formula, space group, system, functional, computed band gap [eV], measured
SbInSe2Te, -, "two-dimensional (2D) nanosheet, ε_biax = +1% in plane", HSE06@PBE, 0.7, -
PbZnSiS4, R3m, -0.5% biaxial strain in the (0001) plane, DFT (PBEsol), 0.0, -
InSc3O6, "Cm, no. 8", (010) plane strained biaxially by +1.2%, DFT (PBEsol), 3.3, -
TaPb2CGe2, P3m1, -, DFT (PBEsol), 0.0, -
bismuth monotelluride, "P-3m1, no. 164", (0001) plane strained biaxially by -2%, optB88-vdW, 0.0, -
Zr3Mo3C2N4, "P3m1, no. 156", -, DFT (PBE), 0.0, -
YSc2BN4, "Cm, no. 8", at a pressure of 6 GPa, AM05, 1.4, -
Zn2SeTe, "P-4m2, no. 115", -, HSEsol, 1.9, "ZnSe0.5Te0.5 (alloy, F-43m): band gap 2.12 eV"
CdZnTe2, "P3m1, no. 156", -, DFT (PBEsol), 0.7, -
TaPt2Te6, "C2/m, no. 12", at a pressure of 1.5 GPa, r2SCAN+D3(BJ), 0.0, -
ZrTiGe2, "R-3m, no. 166", -0.8% uniaxial deformation along [0001], rev-vdW-DF2, 0.0, -
Zr6FeTe2, "P-62m, no. 189", (0001) plane strained biaxially by +1.5%, vdW-DF-C09, 0.0, -